thermal ALD of Ru on Ru(0001) using Ru3(CO)12 and NH3, doses: 10 Pa for 2 s then 100 Pa for 10 s, with 5 s purges
functional: a mean-field microkinetic model on RPBE//rev-vdW-DF2 (worse than guessing on published processes)
remark: this model missed its lab check; the model has no sink for the precursor's carbon, so any that stays limits growth; unlimited, CVD-like growth from an endless supply of gas
net Ru growth per cycle (100 °C): 1200 atoms/nm²
net Ru growth per cycle (200 °C): 140000 atoms/nm²
net Ru growth per cycle (300 °C): 150000 atoms/nm²
net Ru growth per cycle (400 °C): 140000 atoms/nm²

thermal ALD of RuSi on Ru/Si-terminated CsCl-type RuSi(110) from Ru(dmbd)(CO)3, then SiH4, then H2, doses: 10 Pa for 2 s then 100 Pa for 10 s then 100 Pa for 10 s, with 5 s purges, dmbd: 2,3-dimethylbutadiene
functional: a mean-field microkinetic model on RPBE//rev-vdW-DF2 (worse than guessing on published processes)
remark: this model missed its lab check; growth from the precursor alone may be false; the model has no sink for the precursor's carbon, so any that stays limits growth; no growth of RuSi; that may be false, as this functional puts deposition too far uphill
net Ru growth per cycle (400 °C): 0.00 atoms/nm²
net Si growth per cycle (400 °C): 0.00 atoms/nm²